Calculated properties

amorphous oxide with a metal composition of In:Ga:Zn = 2:1:3, Ga atom (bonded to 4 O; 1.38 Å from the defect) at an O vacancy (charge +2; the missing O was bonded to 2 Ga and 1 Zn; nearest metals Ga at 1.4 Å, Zn at 2.2 Å, Ga at 2.5 Å, Zn at 2.7 Å and Zn at 2.8 Å) by HSE06 on r2SCAN geometries (remark: such values missed their lab check; a learned potential made the glass; includes a lasting rearrangement of the glass) => ⁷¹Ga C_Q 10.3 MHz
anatase TiO2, point defect Cr_Ti, spin magnetic moments of 1 and 2 μB in charge states +1 and 0, respectively by r2SCAN => mass-weighted displacement ΔQ between charge states +1 and 0 2.19 amu^½ Å, peak atomic displacement for the +1/0 charge-state pair 0.17 Å
monoclinic HfO2, Sn_Hf-W_Hf complex, charge -2, spin 1, about C1 symmetry, nucleus: Hf with 7 O at 2.04 to 2.24 Å, 3.39 Å from the atom with the most spin by PBEsol on HSE06 geometries (remark: hardly checked against measurements for such a metal; the isotropic part lacks core polarization) => isotropic hyperfine coupling constant of ¹⁷⁷Hf 10.7 MHz, axial part (A∥ − A_iso)/2 of the ¹⁷⁷Hf hyperfine tensor 0.28 MHz
aqueous-phase reaction between Cl2 and SiH(SiH3)3 forming HCl and SiCl(SiH3)3, undissociated solutes at 1 mol L⁻¹ in pure water, no explicit solvent molecules by PBE0-D3(BJ)/SMD//B3LYP-D4 (remark: checked against only a few measurements) => Δ_rG(25 °C) -265.6 kJ/mol
MgF2 (110), reaction Mg* + 2 F* + iPrOH(g) → Mg vacancy + MgF(OiPr)(g) + HF(g) at a top Mg atom (originally bonded to 5 F), 1.58 nm² surface cell by RPBE//r2SCAN+rVV10 (remark: r2SCAN+rVV10 missed its lab check on which materials etch) => ΔE_overall per atom removed 5.08 eV
Si0.5Ge0.5 grown pseudomorphically on Si(001), Si atom (bonded to 2 Si at 2.33 to 2.35 Å and 2 Ge at 2.39 to 2.42 Å; 3.9 Å from the defect's centre; 4.8 Å into the Si0.5Ge0.5 from the interface) at a Si vacancy (charge 0; 7.7 Å into the Si0.5Ge0.5 from the interface) in a stack by HSE06 ΔSCF (remark: atoms' shifts narrowly missed their lab check; one small model of the interface; the frozen core made Si's shifts 12% too large in test molecules) => Si 2p core-level shift relative to the same atom in the defect-free structure -0.14 eV
the transition state for diffusion of F into the Si-terminated ZrSi2(021) surface, axes c < a < b, the most weakly bound atom of an adsorbed layer of 4.9 F atoms/nm² (3 per cell), with the others left on the surface, between its most stable site up to 2.58 Å deep and that 2.58 to 5.16 Å deep by rev-vdW-DF2 (remark: the saddle leads to a state with another adatom moved) => smaller of the two fluorine normal-mode frequencies transverse to the reaction path with the host immobilized 196 cm^-1, ν_⊥(F) (higher of two modes perpendicular to the path, fixed host) 445 cm^-1
the aqueous conversion of [Cd(C2H7NO)(OH)(H2O)4]⁺ (octahedral, singlet, ligand bound by 1 amine N, protonated at alcohol O) to [Cd(C2H7NO)(OH)(H2O)2]⁺ (square pyramidal, singlet, ligand bound by 1 alcohol OH and 1 amine N, protonated at coordinated alcohol O), balanced by liquid water; ligand, in any protonation state: ethanolamine by ωB97M-V/SMD//B3LYP-D4 with no outer waters (remark: not checked against measurements) => ΔG° at 25 °C -12.9 kJ/mol
a-Ta2O5 with 4.7 OH/nm², reaction O-H* + O-AlMe2* → (O)2AlMe* + CH4 (later ligand exchange; following O-H* + AlMe3 → O-AlMe2* + CH4; the grafted Al is bonded to one O and one OH of the surface), 1.27 nm² surface cell by transition-state theory on ωB97M-V//r2SCAN+rVV10 (remark: r2SCAN+rVV10 missed its lab check on barriers; one patch of a glass that a learned potential made) => log₁₀ of the first-order rate constant for barrier crossing at 100 °C, in s⁻¹ -2.4, log₁₀ of the first-order rate constant for barrier crossing at 200 °C, in s⁻¹ 0.7, log₁₀ of the first-order rate constant for barrier crossing at 300 °C, in s⁻¹ 2.7, log₁₀ of the first-order rate constant for barrier crossing at 400 °C, in s⁻¹ 4.1
GaN, F_N-Mn_Ga complex, spin magnetic moments of 4 and 5 μB in charge states 0 and -1, respectively by DD-r2SCAN (remark: one charge is never the lowest (negative U); may be a broken-symmetry spin state; it has rearranged away from the named sites; from an extrapolated curve; such values missed their lab check) => reorganisation energy λ for q = -1, starting at the q = 0 equilibrium geometry 0.99 eV, Huang–Rhys factor on the q = -1 potential energy surface, starting from the q = 0 structure 41
tetragonal (P42/nmc) ZrO2 with Ge on 3.12% of the cation sites and Ce on 3.12% of the cation sites, stress-free, one quasi-random Zr30GeCeO64 cell by PBEsol (remark: the same calculation in r2SCAN+rVV10 missed its lab check) => tr(ε^S)/3 (static, relative) 43.0, smallest principal component of the clamped static dielectric tensor 21.7, middle principal static relative permittivity at fixed strain 52.5, largest eigenvalue of the static dielectric tensor at fixed strain 54.8
monoclinic P21/c ZrO2 doped with 12.5% Ti on the cation sites, ε_xx = ε_yy = 0% referred to the polar phase's (001) plane, this phase's own lowest-energy orientation, one SQS realization, Zr28Ti4O64 by r2SCAN (remark: not checked against measurements) => relative energy with respect to the ferroelectric Pca2_1 film -38.0 meV per formula unit
a free-standing (001) film of 6 cation layers cut from antipolar orthorhombic (Pbca) ZrO2, indexed on a 10.1 × 5.3 × 5.1 Å cell, bare, doped with 1 Sr for Zr and 1 O vacancy per 53 Å² cell, dopants in the second cation layer by PBEsol on r2SCAN+rVV10 geometries (remark: not checked against measurements; includes a lasting rearrangement of the host) => dopant solution energy (rocksalt SrO consumed, monoclinic ZrO2 formed) -0.503 eV per Sr, ΔE_vac(doped) − ΔE_vac(undoped) with ΔE_vac taken as dopant-side face minus far face 1.81 eV
bare hexagonal La2O3(0001) surface, surface O atom (bonded to 4 La; 1.1 Å below the adsorbate-free surface's top heavy atom) beside reacted EtSH (split into C2H5S (on La) and H (on O)), adsorbate coverage of 0.83 per nm² by r2SCAN ΔSCF on r2SCAN+rVV10 geometries (remark: its lab check passed, but had no case like this; the substrate's O line converged slowly; other products may be lower) => initial-state contribution to the substrate-referenced oxygen 1s binding-energy shift -0.33 eV
adsorbed Ni(CH2CHCH2)2 on the Ni-terminated δ-phase Ni2Si(100) slab (lattice parameters b < a < c) with a preadsorbed Cl coverage of 5.7 nm⁻², surface cell area 1.05 nm² by rev-vdW-DF2 => net QTAIM charge on the adsorbate 0.03 e, adsorption-induced work function change -1.04 eV, maximum harmonic vibrational wavenumber of the adsorbate 3133 cm^-1
Ta(110) (clean surface), ordered monolayer of the thiol C7H8S (R-SH → RS* + ½ H2, R = benzyl) by optB88-vdW on rev-vdW-DF2 geometries (remark: not checked against measurements; a small difference, which magnifies errors; at one density or more, a packing with broken molecules is lower, so the layer may not last) => energy change per molecule added on taking the packing density from 4.35 to 5.21 per nm² (negative if energy is released) -1.8 eV
BH3 on Ru(0001) with 6.9 preadsorbed Cl atoms per nm², surface cell area 1.02 nm² by RPBE//rev-vdW-DF2 (remark: the same calculation in rev-vdW-DF2 missed its lab check on clean surfaces) => adsorption energy E_ads (negative = bound) -0.79 eV, weakening of adsorption relative to the clean surface (positive if weaker) 1.58 eV
reaction AlCpCl2* → AlCpCl* + Cl* on Al-terminated NiAl(100) by harmonic transition-state theory on RPBE//rev-vdW-DF2 => log10 of the reactive sticking coefficient at 300 °C 0.0
low quartz (SiO2), C_O-K_i complex, N↑ − N↓ equivalent to 1 μB at q = +2 and 2 μB at q = +1, higher-lying local minimum at q = +1 by r2SCAN (remark: it has rearranged away from the named sites; a lower electronic state was found; such energies were too low in their lab check) => photon energy of vertical emission on electron capture at charge +2, if radiative 1.41 eV, vertical absorption energy for exciting a valence band electron to the defect at charge +2 5.19 eV
adsorbate-free Ir (111) facet, C atom (bonded to 3 H and Al; C-Al 1.94 Å) of intact adsorbed AlHMe2, adsorbate coverage of 0.98 per nm² by PBEsol ΔSCF on r2SCAN+rVV10 geometries (remark: its lab check passed, but had no case like this; at best metastable, as a reacted form is lower) => C 1s core-level binding energy relative to E_F (calibrated against one experimental peak) 283.25 eV
reactant complex of the gas-phase ligand exchange NbH3Cp2 + Al(CH3)3 → NbH3(CH3)Cp + Al(CH3)2Cp, spin multiplicity 1 by PW6B95-D3(BJ)//ωB97X-D3(BJ) (remark: not checked against measurements) => H_rel (298 K, separated reactants as zero) -74.8 kJ/mol
clean (110) surface of IrO2, etch step CCl4(g) → CCl3 (on 1 Ir) + Cl (on 1 Ir), where the CCl3 is held only through its Cl, with no bond from its C to the surface (CCl4 breaking its C-Cl bond), 1.20 nm² surface cell by r2SCAN+rVV10 (remark: not checked against measurements; a far lower form of the product probably exists) => reaction energy from the separated reactants to the product -1.82 eV
an As vacancy near the interface of Al2O3 on As-terminated GaAs(001), 0.7 Å into the GaAs from interface 1, the upper As-terminated (001) face of GaAs against Al2O3, at a site bonded to 2 Al + 2 Ga by TASK (remark: one site in one model; one charge is only metastable; the defect moves or rebonds away from this site; includes a wider rearrangement of the stack; the same calculation in HSE06 missed its lab check) => (+1/0) charge transition level above the VBM of GaAs -0.57 eV
surface reaction AlHCl* → AlCl* + H* over η2-CuAl(001) (Al/Cu termination, b < c < a setting) by harmonic transition-state theory on optB88-vdW//rev-vdW-DF2 (remark: the same calculation in rev-vdW-DF2 missed its lab check on barriers) => log10 k_f(200 °C) in s⁻¹ 4.8, log10 k_f(300 °C) in s⁻¹ 6.2, log10 k_f(400 °C) in s⁻¹ 7.2, 300 °C reverse rate constant per site at unit coverages, log10(k/s⁻¹) 7.7